Simulation summary

[DFT (PBEsol)] FeNi5 [Cmmm], +4.5% uniaxial strain along [001], other dimensions held: net magnetic moment = 1.0 μB per atom
[r2SCAN meta-GGA] Cs2RbFe2F7 [I4/mmm]: net magnetic moment = 0.0 μB per atom
[MS0] Sr2RhCoN [P4/mmm] (remark: doubtful: the cell isn't fully relaxed): net magnetic moment = 0.5 μB per atom
[r2SCAN meta-GGA] CoB2O4 [C2/c], spins up-up-down-down: net magnetic moment = 0.0 μB per atom